We ran GGA-PBEsol on the scandium bismuth sulfide ScBiS3 (space group R3c, #161) (under uniaxial strain of +1.6% in the [1-100] direction) and found that its theoretical band gap is 1.54 eV.
When Ca2IrPdZn (space group Cm) is calculated with HSE, the theoretical band gap is 0.00 eV.
When Hf2Nb2Ga (space group I4/mmm) is calculated with r²SCAN, the theoretical band gap is 0.00 eV.
We ran LDA on CrAu5 intermetallic (space group Cmmm, #65) ((001) plane strained biaxially by -2.25%, remaining dimensions unchanged) and found that its theoretical band gap is 0.00 eV.
We ran LAK on the platinum palladium nickel silicide PtPdNi2Si2 (space group P4mm, #99) (under uniaxial strain of -0.8% in the [001] direction) and found that its theoretical band gap is 0.00 eV.
When GeSSe (space group P3m1) is calculated with LDA (VWN), the theoretical band gap is 0.00 eV.
We ran HSE on LaAu4Zn intermetallic (space group F-43m, #216) and found that its theoretical band gap is 0.00 eV.
We ran HSE06+D3 on TeS2 (space group R-3m) (-1% biaxial strain in the (0001) plane) and found that its theoretical band gap is 0.95 eV.